With LDA, we obtain for CaCsCO3F (P-6m2, #187) a relative permittivity εr (electronic contribution, averaged over directions) of 2.686, a directionally averaged long-wavelength refractive index of 1.639 and a birefringence Δn (ne − no) of -0.120.